Computed values

Task: estimate the DFT (PBEsol) result for CaK2Cl4 (I4/mmm).
Answer: mean atomic volume 31.0 A^3/atom

Task: estimate the HSE06 hybrid DFT result for In3Pd4 (R-3) (+2.25% uniaxial deformation along [1-100]).
Answer: electronic DOS in a window of about ±0.4 eV centered on the Fermi energy 0.293 states/eV per atom, E_strain 2.124 meV atom⁻¹ and uniaxial stress (tension positive) 0.858 GPa

Q: What does r2SCAN meta-GGA give for Sc4GaC2Pb (P-6m2)?
A: The electronic DOS in a window of about ±0.2 eV centered on the Fermi energy is 0.203 states/eV per atom, the modulus of rigidity (Hill average) is 66.92 GPa, the Young's modulus (Voigt–Reuss–Hill average) is 162.6 GPa, the elastic constant C11 is 201.5 GPa, the elastic constant C12 is 60.46 GPa and the elastic constant C13 is 32.24 GPa.

Task: estimate the HSE06 hybrid DFT result for SnAg2MgS4 (P-42m).
Answer: theoretical lowest direct bandgap 1.700 eV and hole effective mass (harmonic mean over directions) 0.542 m0

Task: estimate the MACE-MPA-0 (machine-learned potential) result for WFeP2 (P-6m2).
Answer: formation energy -0.42 eV per atom

Task: estimate the HSEsol result for an isolated sheet of Mo2S3Te.
Answer: theoretical energy gap 2.08 eV

Task: estimate the DFT (PBEsol) result for CuBaTeO6 (P-31m).
Answer: electronic DOS in a window of about ±0.4 eV centered on the Fermi energy 0.440 states/eV per atom and ΔE relative to the P312 configuration 219.5 meV atom⁻¹

Task: estimate the SevenNet-l3i5 (machine-learned potential) result for Cu3TiZr2 (P4/mmm).
Answer: elastic constant C44 46.56 GPa, Poisson's ratio (Voigt–Reuss–Hill average) 0.386, polycrystalline longitudinal elastic wave velocity v_l 4.791 km/s, isotropic aggregate V_S 2.063 km/s and Debye temperature from elastic wave velocities 272.1 K

Q: What does MS2 give for B2 TiNi (Pm-3m) (pressurized to 16 GPa)?
A: The electronic DOS in a window of about ±0.2 eV centered on the Fermi energy is 1.156 states/eV per atom and the ⟨v_F⟩ is 3.879 10⁵ m/s.

Task: estimate the DFT (PBEsol) result for InCa3 (Cmcm).
Answer: formation energy -0.27 eV per atom

Q: What does DFT (PBEsol) give for PtCo4Mn3 (P-4m2) (remark: doubtful: a reported test of magnetic order or of stability may not show what is said of it)?
A: The largest on-site spin moment is 2.860 Bohr magnetons.

Task: estimate the HSE06 hybrid DFT result for LaAl5Sr4 (P4/mmm).
Answer: electronic DOS in a window of about ±0.2 eV centered on the Fermi energy 0.456 states/eV per atom

Task: estimate the r2SCAN meta-GGA result for FeB (iron monoboride) (P-6m2) (uniaxial ε_[1-100] = +1.5%, ε_⊥ = 0).
Answer: electronic DOS in a window of about ±0.2 eV centered on the Fermi energy 0.418 states/eV per atom, ⟨v_F⟩ 3.833 10⁵ m/s, E_strain 2.726 meV atom⁻¹ and uniaxial stress (tension positive) 7.110 GPa

Q: What does DFT (PBEsol) give for Ni3Pt4Pd (I4/mmm)?
A: The lattice parameter a is 3.809 Å, the cell length c is 14.73 Å, the mass density is 16.52 g/cm3, the mean nearest-neighbor separation is 2.616 Å, the minimum distance from Pd to its nearest neighbors is 2.694 Å and the maximum first-shell bond length around palladium is 2.708 Å.

Task: estimate the HSE06+D3 result for CO2-III (Cmce) (at 2 GPa).
Answer: effective mass of electrons 0.71 m0

Q: What does r²SCAN+D3(BJ) give for C3H7AsO2 (P-1)?
A: The formation energy is -0.34 eV per atom.

Q: What does rev-vdW-DF2 give for MgHgS2 (P21/m)?
A: The theoretical lowest direct bandgap is 1.141 eV.

Q: What does DFT (PBEsol) give for CrCaF6 (R-3)?
A: The electronic DOS in a window of about ±0.2 eV centered on the Fermi energy is 0.945 states/eV per atom, the spin polarization P close to the Fermi level is 100 % and the largest on-site spin moment is 1.892 Bohr magnetons.

Task: estimate the DFT (PBEsol) result for SmAgS2 (R-3m) (remark: without LO-TO splitting).
Answer: ω_max(Γ) 247 cm^-1

Task: estimate the PBEsol+DMFT result for MnCr5 (Cmmm).
Answer: max. long-lived d moment (PM state) 0.354 Bohr magnetons, instantaneous d-shell moment (maximum over sites) 1.985 Bohr magnetons and ratio of the quasiparticle effective mass to the band mass 1.315

Task: estimate the r2SCAN meta-GGA result for ReFe5Ni (R3m).
Answer: total magnetic moment per atom 2.08 μB per atom

Task: estimate the MACE-MPA-0 (machine-learned potential) result for Ag2ZnSnS4 (AZTS) (C2).
Answer: mean atomic volume 23.6 A^3/atom

Task: estimate the DFT (PBEsol) result for MoTeSe (Pmn21).
Answer: electronic DOS in a window of about ±0.2 eV centered on the Fermi energy 0.334 states/eV per atom, modulus of rigidity (Hill average) 82.06 GPa, Young's modulus (Voigt–Reuss–Hill average) 197.9 GPa, Poisson's ratio (Voigt–Reuss–Hill average) 0.206, polycrystalline longitudinal elastic wave velocity v_l 5.250 km/s and isotropic aggregate V_S 3.195 km/s

Task: estimate the HSE06 hybrid DFT result for Ba3ZnSe4 (R-3c) (+0.8% uniaxial strain along [0001]).
Answer: theoretical lowest direct bandgap 2.769 eV and median optical transition energy E_med 6.513 eV

Q: What does LDA (VWN) give for Ir4Cu3Al (I4/mmm)?
A: The theoretical energy gap is 0.00 eV.

Q: What does r2SCAN meta-GGA give for Ti2SiGe (C2/m)?
A: The mean atomic volume is 15.3 A^3/atom.

In experiments on K2O (Fm-3m), the formation enthalpy is -361.5 kJ/mol (298 K).
Q: What does DFT (PBEsol) give for K2O (dipotassium monoxide) (P42/mnm)?
A: The formation energy is -1.04 eV per atom.

Q: What does DFT (PBEsol) give for RuMg2H6 (Fm-3m)?
A: The mean atomic volume is 7.9 A^3/atom.

Task: estimate the DFT (PBEsol) result for CdZn3Mg4Se8 (C2) (+1.5% uniaxial deformation along [001]).
Answer: effective mass of electrons 0.14 m0

Task: estimate the vdW-DF3-opt2 result for 1T-nickel ditelluride (remark: doubtful: it includes the strain energy of another functional's geometry).
Answer: energy relative to the R-3m phase -58.02 meV atom⁻¹

Task: estimate the DFT-LDA result for Sn7S6Se (R-3) (+2.25% (11-20) biaxial strain, out-of-plane dimension fixed).
Answer: theoretical energy gap 0.00 eV

Q: What does MACE-MPA-0 (machine-learned potential) give for rhombohedral double perovskite TaBiBa2O6?
A: The formation energy is -2.70 eV per atom.